According to r2SCAN+rVV10, BaAg2SiTe2Se2 (C2) has a valence-band separation Ev1 − Ev2 of 1.53 eV.
At the r2SCAN meta-GGA level, NH4GaBP2O8(OH) (P21/c) shows a band gap pressure coefficient of 93.7 meV/GPa, a calculated V(dE_g/dV) of -4.07 eV, a calculated volume deformation potential of the minimum direct band gap of -3.98 eV and an incompressibility K of 43.4 GPa.